Computed values

[HISS] interstitial hydrogen in amorphous indium hafnium oxide (In:Hf = 5:1), 155-atom sample no. 3 (remark: a learned potential made the glass; the activation energy is too high, to judge by measurements on In-Ga-Zn oxides): long-range migration barrier from the lowest-energy site, charge state +1 = 1.39 eV
[RPBE//rev-vdW-DF2] reaction Al(C2H5)3* → Al(C2H5)2* + C2H5* on Al-terminated γ-TiAl(110) precovered with 2.9 CH3CH(CH3)O per nm², 1.37 nm² cell (remark: the saddle has no imaginary mode on a rigid slab; it binds differently on the clean surface): transition-state energy relative to that on the clean surface, both referenced to the gas phase = 1.27 eV
[detailed balance with unit sticking on rev-vdW-DF2] SiF4* on Pt(111) (remark: this method missed its lab check on binding energies): log10 of the rate constant for desorption in s⁻¹ at 200 °C = 13.0, log10 of the rate constant for desorption in s⁻¹ at 300 °C = 13.2, log10 of the rate constant for desorption in s⁻¹ at 400 °C = 13.3
[r²SCAN+rVV10] tetragonal (P42/nmc) Hf0.5Zr0.5O2 with Al on 12.5% of the cation sites and compensating vacancies on 3.12% of the O sites, clamped to the polar phase's (001) plane at -2% biaxial strain, in its own lowest orientation, one quasi-random Hf14Zr14Al4O62 cell (remark: the tetragonal cell is distorted, and is tetragonal only on average): average Bader charge of Hf = 2.73 e
[r²SCAN on HSE06 geometries] ordered Hf0.5Zr0.5O2 in Pc, (Ga_Hf–Al_Hf) defect complex, polar orthorhombic phase, Hf and Zr in alternate (001) planes, charge -1, spin 1/2, about C1 symmetry, nucleus: Zr with 7 O at 2.02 to 2.31 Å, 2.22 Å from the atom with the most spin (remark: this charge is never the stable one; the isotropic part is numerically unsure by about 3 MHz; the isotropic part lacks core polarization; in a test radical the isotropic part was over 25% off the all-electron value): a_iso(⁹¹Zr) = 5.67 MHz
[r²SCAN+rVV10//rev-vdW-DF2] Ti(N(CH3)2)2Cl2 adsorbed on Si-terminated C54-TiSi2(111) precovered with 5.1 I per nm², 1.36 nm² cell (remark: the same calculation in rev-vdW-DF2 missed its lab check on clean surfaces): E_ads (negative if bound) = -0.67 eV
[rev-vdW-DF2] reaction SiClOCH3* → SiOCH3* + Cl* on Si-terminated ZrSi2(021) (axes c < a < b) (remark: this method missed its lab check): reaction barrier measured from the adsorbed reactant = 0.43 eV
[CCSD(T) with measured sublimation enthalpies] reaction Ru(acac)2(CO)2(g) + 10/3 O3(g) → Ru(s) + 4 CO2(g) + 8 CO(g) + 7 H2(g), acac: acetylacetonate: enthalpy of reaction at 298 K = -19.40 eV
[PBEsol] hydroxylated α-cristobalite SiO2(101) (single silanols, 4.9 OH/nm²), band of the Si-O stretch of OH bonded to Si (mixed with the bend of OH bonded to Si; motion of the slab's own bonds; one mode per cell) at the reacting site before the step O-Hf(OMe)3* → O-HfH(OMe)2* + H2C=O (earlier: Hf(OMe)4 monomer binds at O-H and loses OMe as MeOH), 1.6 nm² cell (remark: not checked against measurements; rough, from few k-points): in-plane IR intensity per cell (x + y) = 59 km/mol
[HISS] rhombohedral LAO, Ni_Al center, net spin 1 μB at charge 0 and 2 μB at charge -1 (remark: such values missed their lab check): vertical optical emission energy, conduction band to defect, charge 0 before capture = 2.88 eV, vertical photoionisation energy for electron release from charge state -1 = 5.66 eV, E_em for hole capture at q = -1 (vertical, if radiative) = 0.50 eV, vertical excitation energy from the VBM to the defect level, initial charge state 0 = 3.28 eV
[r²SCAN+rVV10] polar orthorhombic (Pca21) HfO2 with Ga on 9.38% of the cation sites and V on 9.38% of the cation sites, stress-free, one quasi-random Hf26Ga3V3O64 cell: volume per cation site = 32.85 Å^3, d_polar, anion average, referenced to fluorite sites = 0.195 Å
[LAK on r²SCAN geometries] amorphous mixed oxide of indium, gallium and zinc in the atomic proportions 1:3:2, Ga atom (bonded to 4 O; 3.66 Å from the defect) at an O vacancy (charge +2; the missing O was bonded to 2 Ga and 1 Zn; nearest metals Ga at 1.9 Å, Zn at 2.6 Å, Ga at 2.6 Å, Ga at 3.3 Å and Zn at 3.4 Å) (remark: such values missed their lab check; a learned potential made the glass): ⁷¹Ga quadrupole coupling constant (C_Q) = -23.0 MHz
[optB86b-vdW on r²SCAN geometries] ruthenium monosilicide in Pm-3m, Pd_Ru center, rich limits set by the pure elements or spontaneous vacancies, ignoring other compounds (remark: not checked against measurements; may not be converged with the cell's size): solution energy of Pd under Ru-rich conditions, relative to bulk Pd = 0.84 eV, solution energy of Pd under Si-rich conditions, relative to bulk Pd = 0.24 eV
[LAK on r²SCAN geometries] amorphous In-Zn-O with In:Zn = 1:2, O atom (bonded to 2 In and 1 Zn at 1.88 to 2.05 Å), defect-free, quenched sample 4 (remark: such values missed their lab check; a learned potential made the glass): ¹⁷O quadrupolar coupling constant C_Q = 3.91 MHz
[rev-vdW-DF2] the sublimation 2 CdBr2(s) → Cd2Br4(g), layered structure, space group R-3m, 1 formula unit per primitive cell (remark: this method missed its lab check on differences between like compounds; the volume may be wrong, to judge by measurements): change in zero-point vibrational energy (ZPVE) upon sublimation = -2.2 kJ mol⁻¹
[PBEsol] hydroxylated monoclinic HfO2(-111), with 2.3 terminal OH and 2.3 bridging OH per nm², band of the Hf-O stretch of O bonded to Hf and Si (one mode per cell) at the reacting site after the step O-H* + SiMe3Cl → O-SiMe3* + HCl, 1.3 nm² cell (remark: not checked against measurements; the product may have lower forms; less sure, as it couples to atoms that were held; rough, from few k-points): in-plane IR intensity per cell (x + y) = 57 km/mol
[LAK on r²SCAN geometries] amorphous In-Ga oxide (In:Ga = 2:1), O atom (bonded to 4 In at 2.07 to 2.28 Å), defect-free, quenched sample 6 (remark: such values missed their lab check; a learned potential made the glass): ¹⁷O quadrupolar coupling constant C_Q = -2.98 MHz
[HSE06] rutile (titania), Pt_Ti center, charge +2, spin 1, about C1 symmetry, nucleus: Ti with 6 O at 1.81 to 2.14 Å, 2.14 Å from the atom with the most spin, mean of 2 alike (remark: hardly checked against measurements for such a metal): ⁴⁷Ti hyperfine matrix eigenvalue with the smallest absolute value = 1.06 MHz, intermediate-magnitude principal value of the ⁴⁷Ti hyperfine tensor = 1.32 MHz, ⁴⁷Ti hyperfine matrix eigenvalue with the largest absolute value = 1.37 MHz, core contribution to A_iso(⁴⁷Ti) = -0.35 MHz
[DD-PBE0 on HSE06 geometries] theta-aluminum oxide in C2/m, Hf_Al center, charge 0, spin 1/2, on the Al site with 6 O at a mean 1.93 Å, about Cs symmetry, nucleus: Al with 6 O at 1.84 to 2.00 Å, 4.39 Å from the atom with the most spin (remark: the sign means little, as η is near 1): quadrupole coupling constant C_Q(²⁷Al) = 4.40 MHz
[transition-state theory on r²SCAN+rVV10] otherwise clean InAs(001) with the β2(2×4) reconstruction, reaction C2H5* → H* + C2H4(g) (β-hydride elimination; the group's β H atom goes to a surface As atom that is bonded to its site) at a threefold atom at the trench's edge and the dimer atom that it bears (In-C2H5 and bare As), 2.96 nm² cell (remark: not checked against measurements): log10(k/s⁻¹) from the start of the reaction path at 400 °C = 3.7, log10(k/s⁻¹) from the start of the reaction path at 550 °C = 5.4, log10(k/s⁻¹) from the start of the reaction path at 700 °C = 6.5
[transition-state theory with Eckart tunneling on r²SCAN-D4//ωB97X-D3(BJ)] gas-phase reaction Hf(N(CH3)2)4 + SiH3NHSiH3 → Hf(N(SiH3)2)(N(CH3)2)3 + HN(CH3)2, second reactant: a molecular model of an imide bridge; surface modeled: silicon nitride (remark: not checked against measurements; overstated, as the saddle lies below the reactants): common logarithm of the high-pressure limiting rate coefficient in cm³ molecule⁻¹ s⁻¹ at 100 °C = -15.0
[r²SCAN on HSE06 geometries] monoclinic zirconium dioxide in P21/c, Ba_Zr center, charge -1, spin 1/2, about C1 symmetry, nucleus: Zr with 7 O at 1.99 to 2.36 Å, 2.29 Å from the atom with the most spin (remark: this charge is never the stable one; the isotropic part lacks core polarization; in a test radical the isotropic part was over 25% off the all-electron value): ⁹¹Zr anisotropic hyperfine coupling constant b (A∥ = a + 2b) = -0.40 MHz
[LAK ΔSCF on r²SCAN geometries] amorphous HfO2 between TiN(001) electrodes with 5.2 more O per nm², N atom (bonded to 5 Ti at 2.06 to 2.10 Å; 3.0 Å from the defect's centre; 4.3 Å into the electrode from the electrode's other outer plane) at an N vacancy (4.3 Å into the electrode from the electrode's outer plane) in a stack (remark: atoms' shifts narrowly missed their lab check; one small model of the interface; the stack has a lower, rebuilt form; includes a wider rearrangement of the stack): N 1s chemical shift relative to the same atom in the absence of the defect = -0.69 eV
[RPBE//rev-vdW-DF2] CHOH* → CH* + OH* on Al/Ru-terminated RuAl(110): reaction barrier measured from the adsorbed reactant = 0.03 eV
[G0W0@ωB97X-D3(BJ)//ωB97X-D3(BJ)] gaseous HfCl3(OMe), name: trichloro(methoxo)hafnium (remark: not checked against measurements): E_B of occupied level 7 (numbered from the HOMO, degenerate levels grouped) = 13.6 eV, E_B of occupied level 8 (numbered from the HOMO, degenerate levels grouped) = 16.4 eV, E_B of occupied level 9 (numbered from the HOMO, degenerate levels grouped) = 16.6 eV, E_B of occupied level 10 (numbered from the HOMO, degenerate levels grouped) = 23.0 eV, E_B of occupied level 11 (numbered from the HOMO, degenerate levels grouped) = 24.6 eV, E_B of occupied level 12 (numbered from the HOMO, degenerate levels grouped) = 31.2 eV
[CCSD(T)//ωB97X-D3(BJ)] gas-phase ion-pair formation e⁻ + PCl2(NEt2) → PCl2⁻ + NEt2⁺ (rearranged) + e⁻ (remark: not checked against measurements): reaction threshold energy from thermochemistry at 0 K = 6.64 eV
[ωB97M-V/SMD//B3LYP-D4] first transition state in the aqueous cleavage of the Si-O bond of SiF2-O in the ring SiF2O(SiH2O) (a cluster model of strained SiO2) by HF with H3O⁺, 3 further explicit waters, etchant at 1 mol/L, its parts already together, associative path; at this point: Si-F forms and H transfer: Si-O Wiberg bond order (bond to the leaving group) = 0.71, intrinsic atomic orbital (IAO) charge on the Si center = 2.02 e, IAO charge on the leaving O = -1.03 e, bond order (Wiberg) of the nascent Si–F bond = 0.13
[r²SCAN ΔSCF] amorphous In-Zn-O with In:Zn = 5:1, O atom (neighbours In at 2.10 Å (which has 6 O), In at 2.15 Å (5 O), In at 2.29 Å (5 O), In at 2.42 Å (6 O)), defect-free, quenched sample 5 (remark: not checked against measurements; a learned potential made the glass): ΔE_B(O 1s) with respect to the pristine-film O average = 0.21 eV
[ωB97M-V/C-PCM//B3LYP-D4 with no outer waters and a literature proton hydration energy] the aqueous equilibrium [VO2(C4H6O6)(H2O)3]⁺ ⇌ [VO(C4H4O6)(OH)(H2O)2] + H2O + H⁺, ligand, in any protonation state: L-tartrate (remark: the same calculation in ωB97M-V/SMD missed its lab check): acid dissociation constant (pKa) at 25 °C = -16.6
[rev-vdW-DF2] uncoated AlN(10-10) substrate, ordered monolayer of the phosphonic acid C6H2F5O3P (R-PO(OH)2 → RPO3H* + H*, R = pentafluorophenyl, H* on a surface anion), 2.59 molecules per nm², 2 per cell (remark: this kind of calculation missed its lab check; protons moved, so the layer isn't quite the equation's product): molecular layer thickness, taken as the vertical distance from the uncoated surface's top atom to the layer's top atom, H not counted = 7.7 Å
[optB88-vdW//rev-vdW-DF2] dissociation of adsorbed AlH(CH3)2 into adsorbed Al(CH3)2 and H on Al/Co-terminated CoAl(110) with 14.3 preadsorbed Al atoms per nm², 0.91 nm² cell (remark: the same calculation in rev-vdW-DF2 missed its lab check on clean surfaces' barriers): apparent activation energy relative to the gas-phase reactant = -1.59 eV, transition-state energy relative to that on the clean surface, both referenced to the gas phase = 0.85 eV
[r²SCAN on r²SCAN+rVV10 geometries] Ce in place of Hf at the 180° domain wall on (010) in polar orthorhombic (Pca21) Hf0.5Zr0.5O2, with the tetragonal pattern kept and the polar layers in register, cations ordered in planes that alternate along c, charge 0, defect at (0, 0, 0) of the non-polar parent's cell, one defect per 53 Å² of wall (remark: not checked against measurements): absolute energy difference between the two domains = 0.000 eV